bare Mo(110) versus amorphous Si3N4 with surface densities of 4.3 nm⁻² NH2 and 4.3 nm⁻² NH, initial uptake of Mo(C6H6)2 after the inhibitor acetic acid (100 Pa; a full layer wherever it stays), at 10 Pa precursor; transition-state theory on rev-vdW-DF2//r2SCAN+rVV10 (no better than guessing on published processes) (remark: this method missed its lab check on sticking probabilities; first steps on ideal surfaces, not a film's selectivity; one patch of a glass that a learned potential made; the limits are for a further step that takes 1 s or no time; the slab has a lower form; this approach missed its lab check on selectivity; uptake on Si3N4 is rough); lower limit of log10 of the uptake rate on Mo(110) over that on Si3N4 (150 °C): -13.9; upper limit of log10 of the uptake rate on Mo(110) over that on Si3N4 (150 °C): -3.9